Computed values

r²SCAN ΔSCF on r²SCAN+rVV10 geometries run on dimerized (100) surface of Si0.5Ge0.5 with (2×1) periodicity and one hydrogen atom adsorbed on each dimer atom, Sn atom (in C6H18N3Sn; bonded to 3 N, and to Si of the surface) of the adsorbed product of the step Si-H* + Sn(NMe2)4 → Si-Sn(NMe2)3* + HNMe2, surface concentration Γ = 0.82 nm⁻² (remark: its lab check passed, but had no case like this; one random arrangement of the alloy; its calibration, in a metal, may not carry over; the product may have lower forms) finished: Sn 3d5/2 core-level binding energy (CLBE, from the surface's pre-adsorption vacuum level, aligned to one measured peak) = 490.16 eV
r2SCAN run on bixbyite indium oxide, magnesium–magnesium complex (Mg_In–Mg_In), most stable configuration of each charge state (remark: the pair may not be bound; not checked against measurements) finished: lowest principal value of the elastic dipole tensor for q = -2, E_F = E_VBM (positive = expansive) = -8.2 eV, intermediate principal value of the force dipole tensor (elastic dipole, positive for dilation of the crystal) in the -2 charge state, E_F at the valence band top = -7.4 eV, maximum principal elastic dipole, charge -2, E_F − E_VBM = 0 (positive for expansion) = -7.2 eV
transition-state theory with Eckart tunneling on ωB97M-V//ωB97X-D3(BJ) run on gas-phase ligand exchange TaH3Cp2 + AlH3 → TaH4Cp + AlH2Cp (remark: not checked against measurements; in ωB97M-V at 300 °C it's limited by the products' separation, so only an upper bound; part of the path wasn't followed, so the barrier may be higher) finished: base-10 logarithm of the high-pressure-limit probability of reaction per collision at 100 °C = -22.1, base-10 logarithm of the high-pressure-limit probability of reaction per collision at 200 °C = -16.7, base-10 logarithm of the high-pressure-limit probability of reaction per collision at 300 °C = -13.2, base-10 logarithm of the high-pressure-limit probability of reaction per collision at 400 °C = -10.7
r2SCAN run on a-In–Ga–Zn–O with cation ratio In:Ga:Zn = 5:1:6, O atom (bonded to 3 In and 1 Ga; 2.83 Å from the defect) at interstitial H (charge -1; as H on metal; nearest metals In at 1.8 Å, In at 1.9 Å, In at 2.8 Å, Ga at 3.1 Å and In at 3.5 Å) (remark: not checked against measurements; a learned potential made the glass; usually not the lowest form at this charge; includes a lasting rearrangement of the glass; without the cell's charged background, about 0.2 eV higher per unit of positive charge; with the core hole its sign may differ) finished: initial-state O 1s core-level binding energy shift relative to the O average in the defect-free film = -0.22 eV, O 1s binding energy shift without final-state effects, relative to the same atom in the absence of the defect = -0.40 eV